DFT results

We ran DFT (PBEsol) on Na$_{2}$GaAlO$_{4}$ (space group I$\bar{4}$) and found that its static ε$_{r}$ is 7.0.
We ran SG4 on MgCd$_{3}$S$_{2}$Se$_{2}$ (space group R3m) and found that its formation energy is -0.71 eV atom⁻¹.
We ran PET-MAD-S 1.6 (machine-learned potential) on LaAuGa$_{2}$ (space group R$\bar{3}$m) (remark: without LO-TO splitting) and found that its maximum zone-center phonon frequency (no LO-TO splitting) is 174 1/cm.
We ran r2SCAN+rVV10 on TiSnTe$_{4}$ (space group P3m1) (remark: doubtful: it includes the strain energy of another functional's geometry) and found that its formation energy is -0.45 eV atom⁻¹.
We ran HSE06 hybrid DFT on MoGeO2 (space group C2/m) (-2% biaxial strain in the (010) plane) (remark: doubtful) and found that its E$_{strain}$ is 9.163 meV atom⁻¹.
We ran DFT (PBEsol) on YScAgIn (space group F-43m) and found that its incompressibility is 76 GPa.
We ran r2SCAN meta-GGA on Sn$_{5}$Ge$_{4}$Si$_{3}$ (space group P3m1) (remark: without LO-TO splitting) and found that its maximum zone-center phonon frequency (no LO-TO splitting) is 368 1/cm.
We ran rev-vdW-DF2 on Ca$_{2}$MgSe$_{3}$ (space group Immm) and found that its atomic volume is 24.1 Å³/atom.
We ran HSE06 hybrid DFT on Tl$_{2}$BaCd$_{2}$O$_{4}$ (space group C2/m) and found that its lowest zone-centre optic mode frequency (negative when imaginary) is 12.15 1/cm.
We ran DFT (PBEsol) on AgCuZn$_{4}$ (space group C2/m) and found that its atomic volume is 13.8 Å³/atom.
When PdGaIn$_{4}$ (space group P4/mmm) is calculated with rSCAN (remark: doubtful: it includes the strain energy of another functional's geometry), the formation energy is -0.25 eV atom⁻¹.
When GeSiCSn (space group Cc) (under 5 GPa pressure) is calculated with B3PW91, the calculated smallest direct gap is 0.905 eV.
We ran DFT (PBEsol) on HgBi$_{2}$F$_{8}$ (space group C2/m) and found that its conduction-band effective mass is 1.66 m_0.
When Zr$_{4}$VCr$_{3}$Ge$_{4}$ (space group C2/m) is calculated with r2SCAN+rVV10 (remark: doubtful: the cells may be in different spin or electronic states, so their differences needn't come from the stated change), the electronic DOS in a window of about ±0.4 eV centered on the Fermi energy is 0.569 states/eV per atom.
We ran r2SCAN meta-GGA on CsCuCdTe2 (space group Cmme) and found that its conduction-band effective mass is 0.46 m_0.
When Sn2Ge3S2Te3 (space group Cm) (-1% uniaxial strain along [100]) is calculated with PET-MAD-S 1.6 (machine-learned potential) (remark: without LO-TO splitting), the maximum zone-center phonon frequency (no LO-TO splitting) is 258 1/cm.
We ran BEEF-vdW on In$_{2}$Sb$_{2}$Te$_{3}$Se$_{3}$ (space group Pm) and found that its atomic volume is 32.0 Å³/atom.
We ran DFT (PBEsol) on RuPd2NiGe2 (space group P-4m2) (+1.5% uniaxial strain along [001], other dimensions held) and found that its electronic DOS in a window of about ±0.2 eV centered on the Fermi energy is 0.799 states/eV per atom, its E$_{strain}$ is 2.918 meV atom⁻¹ and its uniaxial normal stress (compression negative) is 4.282 GPa.
When MnInAl2 (space group I4/mmm) is calculated with HSE06 hybrid DFT (remark: doubtful), the lowest zone-centre optic mode frequency (negative when imaginary) is 101.4 1/cm.
We ran optPBE-vdW on LiSc$_{2}$TaO$_{6}$ (space group R3) (+2.25% equibiaxial strain in (0001)) and found that its atomic volume is 12.2 Å³/atom.
We ran DFT (PBEsol) on Bi$_{2}$ScAlO$_{6}$ (space group R3) and found that its atomic volume is 12.2 Å³/atom.
We ran DFT (PBEsol) on ScBiSe3 (space group P21/m) and found that its calculated bandgap is 0.84 eV.
We ran r2SCAN meta-GGA on Zr$_{3}$Ti$_{6}$CN$_{2}$ (space group C2/m) (+0.8% equibiaxial strain in (001)) and found that its atomic volume is 15.6 Å³/atom.
We ran HSE06 hybrid DFT on Rh$_{3}$Ir (space group Pm$\bar{3}$m) ([001] axis strained uniaxially by +1.5%) and found that its atomic volume is 13.7 Å³/atom.